Computed values

## WSiC$_{2}$ (11-20) surface in #186, 7.7 Å slab
r²SCAN+SOC results
workfunction: 4.66 eV

## NiCoGe$_{2}$ (0 1 0) surface in #31, 15.8 Å slab
GGA-PBE results
workfunction: 4.64 eV

## Cu$_{2}$SrAs$_{2}$ (1 0 0) surface in #139, 8.3 Å slab
r²SCAN results
workfunction: 3.48 eV

## AlLaGe, (110) film, approx. thickness 8 Å, In instead of the outermost Al
r²SCAN results
workfunction: 3.66 eV